Simulation summary

formula & theory & Ge-Cl distance (reacting bond in the first reactant) [Å] & Ge-Cl Mayer bond order (reacting bond in the first reactant) & Hirshfeld charge on the Ge in the first reactant [e] & H-I distance (reacting bond in the second reactant) [Å] & H-I Mayer bond order (reacting bond in the second reactant) \\
\hline
reaction of GeCl$_{3}$I with HI to form GeCl$_{2}$I$_{2}$ and HCl in the gas phase & ωB97X-D3(BJ) & 2.12 & 1.10 & 0.36 & 1.61 & 0.99 \\